Simulation summary

* rubidium sodium lutetium chloride (Rb₂NaLuCl₆) [Fm-3m]: DFT-HSE06 calculated smallest direct band-gap energy Eg,dir 6.57 eV, calculated band gap with SOC 6.52 eV
* ScNb3Se6 [P63/mcm]: DFT-HSE06 calculated smallest direct band-gap energy Eg,dir 1.02 eV, calculated band gap with SOC 0.44 eV
* Rb₂SeBr₂Cl₄ [I4/mmm]: DFT-HSE06 calculated smallest direct band-gap energy Eg,dir 3.06 eV, calculated band gap with SOC 2.55 eV
* strontium nickel fluoride (SrNiF₄) [Cmcm]: DFT-HSE06 calculated smallest direct band-gap energy Eg,dir 6.40 eV
* strontium cadmium uranium oxide (Sr₂CdUO₆) [P2₁/c]: DFT-HSE06 calculated smallest direct band-gap energy Eg,dir 3.78 eV, calculated band gap with SOC 3.47 eV, calculated lowest direct energy gap with spin–orbit effects 3.50 eV
* Sr₄P₂O [Cmce]: DFT-HSE06 calculated smallest direct band-gap energy Eg,dir 2.04 eV, calculated band gap with SOC 2.00 eV
* Ca3MgNp2N6 [C2/m]: DFT-HSE06 calculated smallest direct band-gap energy Eg,dir 1.70 eV
* Rb₃Mn₂Br₅Cl₂ [I4/mmm]: r2SCAN+U+rVV10 calculated smallest direct band-gap energy Eg,dir 4.18 eV
* CsIrHF6 [P1]: DFT-HSE06 calculated smallest direct band-gap energy Eg,dir 2.25 eV
* lanthanum actinium hydride (LaAcH₆) [R-3m]: DFT-HSE06 calculated smallest direct band-gap energy Eg,dir 0.68 eV, calculated band gap with SOC 0.63 eV, calculated lowest direct energy gap with spin–orbit effects 0.63 eV
* gallium tin oxide (Ga₄SnO₈) [C2/m]: DFT-HSE06 calculated smallest direct band-gap energy Eg,dir 4.08 eV, calculated band gap with SOC 4.05 eV, calculated lowest direct energy gap with spin–orbit effects 4.08 eV
* Cs₆HBr₂Cl₃ [C2/m]: DFT-HSE06 calculated smallest direct band-gap energy Eg,dir 4.40 eV, calculated band gap with SOC 4.20 eV